TaNbWAl (P4mm), 1 + 1 superlattice | MS2 | density of states within about 0.4 eV of the Fermi level 0.632 states/eV per atom
Ni3NbTa (P4mm), 1:1 superlattice | r²SCAN | density of states within about 0.4 eV of the Fermi level 0.538 states/eV per atom
ZnMg3S2Te2 (Pmm2) | GGA-PBEsol (remark: doubtful) | hole mass (harmonic mean over directions) 0.550 m_e
Cu3AsSe4 (P-43m) | r²SCAN | volume 21.5 Å³/atom
chalcopyrite ZnSiAs2 | HLE17 | hole mass (harmonic mean over directions) 0.203 m_e
Bi2Se2ICl (P3m1), 2 + 2 superlattice | rev-vdW-DF2 | bulk modulus 23 GPa
Cu2NaKTeSe (P3m1), 1:1 superlattice | GGA-PBEsol | elastic Debye temperature 246.2 K
FeCu3Se4 (P-43m) | r²SCAN | elastic Debye temperature 214.2 K
ZnFeZr2 (P4/mmm) | r²SCAN | magnetic moment 0.11 μB/atom
NbMoS4 (R3m), 1 + 1 superlattice | r2SCAN+rVV10 | volume 18.6 Å³/atom
SnPbSSe (Cm) | GLLB-SC | electron effective mass 0.26 m_e
CdSrSb2 (P4/nmm) | GGA-PBEsol | formation energy -0.59 eV/atom
IrCoW2 (Pmma), 2:2 superlattice | OFR2 | density of states within about 0.4 eV of the Fermi level 0.791 states/eV per atom
YLuGe2 (Pbcm), 2 + 2 superlattice | r²SCAN | formation energy -0.94 eV/atom
RbKCdO2 (I4mm) | TPSS | computed band gap 1.88 eV
Cr2CN (P-6m2), 1 + 1 superlattice | PET-OMat-S (machine-learned potential) | volume 8.3 Å³/atom